Q: What does RPBE ΔSCF on r2SCAN+rVV10 geometries give for a W atom (bonded to 4 N, and to Ir of the surface) of intact adsorbed W(NtBu)2(NMe2)2 on adsorbate-free Ir(111) (coverage 0.63 per nm²) (remark: not checked against measurements; less sure for a transition metal in a compound)?
A: The core-level W 4f7/2 binding-energy shift (relative to W bonded to 4 N in gaseous W(NtBu)2(NMe2)2, after adding the adsorbate-free surface's work function) is -0.11 eV.

Q: What does r2SCAN ΔSCF on r2SCAN+rVV10 geometries give for a W atom (bonded to 5 Cl, and to Co and 2 Si of the surface) of intact adsorbed WCl5 on adsorbate-free (111) surface of CoSi2 with Si/Co/Si as its top three atomic layers (coverage 0.91 per nm²) (remark: not checked against measurements; may be in another magnetic state; at best metastable, as a reacted form is lower; less sure for a transition metal in a compound)?
A: The core-level W 4f7/2 binding-energy shift (relative to W bonded to 6 F in gaseous WF6, after adding the adsorbate-free surface's work function) is -8.69 eV, the initial-state part of the W 4f7/2 shift (relative to W bonded to 6 F in gaseous WF6, after adding the adsorbate-free surface's work function) is -3.77 eV and the final-state (screening) part of the W 4f7/2 shift (relative to W bonded to 6 F in gaseous WF6, after adding the adsorbate-free surface's work function) is -4.92 eV.

Q: What does PBEsol ΔSCF on r2SCAN+rVV10 geometries give for a W atom (in C10H24N3W; bonded to 3 N, and to 2 O of the surface) of the adsorbed product of the step O-H* + W(NtBu)2(NMe2)2 → O-W(NtBu)2(NMe2)* + HNMe2 on hydroxylated m-HfO2(-111) slab with 2.3 singly coordinated and 2.3 bridge-bonded OH groups per nm² of surface (coverage 0.76 per nm²) (remark: not checked against measurements; the product may have lower forms; less sure for a transition metal in a compound)?
A: The core-level W 4f7/2 binding-energy shift (relative to W bonded to 4 N in gaseous W(NtBu)2(NMe2)2) is 0.53 eV.

Q: What does PBEsol ΔSCF on r2SCAN+rVV10 geometries give for a W atom (bonded to 4 N) of intact adsorbed W(NtBu)2(NMe2)2 on bare Cu(111) (coverage 0.67 per nm²) (remark: not checked against measurements; less sure for a transition metal in a compound)?
A: The core-level W 4f7/2 binding-energy shift (relative to W bonded to 4 N in gaseous W(NtBu)2(NMe2)2, after adding the adsorbate-free surface's work function) is 0.00 eV.

Task: estimate the RPBE ΔSCF on r2SCAN+rVV10 geometries result for a W atom (in Cl2W; bonded to 2 Cl, and to 4 Mo of the surface) of reacted WCl6 (split into Cl2W (on Mo) and 4 × Cl (on Mo)) on adsorbate-free Mo(110) (coverage 0.89 per nm²) (remark: not checked against measurements; other products may be lower; less sure for a transition metal in a compound).
Answer: core-level W 4f7/2 binding-energy shift (relative to W bonded to 6 Cl in gaseous WCl6, after adding the adsorbate-free surface's work function) -7.04 eV

Q: What does HSE06 ΔSCF on r2SCAN+rVV10 geometries give for a W atom (bonded to O and 4 Cl, and to O of the surface) of intact adsorbed WOCl4 on bare α-Al2O3(0001) (coverage 0.73 per nm²) (remark: not checked against measurements; partly dissociated, with a bond stretched by over 18%; at best metastable, as a reacted form is lower; a bond of the surface opens; less sure, as electrons probably drifted into a level that the hole pulls down; less sure for a transition metal in a compound)?
A: The core-level W 4f7/2 binding-energy shift (relative to W bonded to O and 4 Cl in gaseous WOCl4) is -1.41 eV.